| Crystal | Functional | Specific interfacial energy [J m-2] |
|---|---|---|
| film of GdSi on AlP (001) | r2SCAN | -0.03 |